DFT results

Crystal	Symmetry	Case	Functional	Remark	Result
Li(001) surface	Fm-3m	12.9 Å thick film	DFT-PBEsol	-	avg. NN distance r_NN 3.044 Å; extent of the slab's atomic coordinates along the surface normal 10.84 Å; smallest interatomic separation 3.041 Å
Na3LiGa4S8	P-4	-	DFT-PBEsol	doubtful: the cell and its end members may not have kept one structure	ΔH_mix relative to NaGaS2 (I-42d) and LiGaS2 (I-42d) 14.39 meV atom⁻¹